DFT results

La4MgNi(331) (F-43m, no. 216), spin-restricted by DFT-r2SCAN → surface energy σ 0.87 J m-2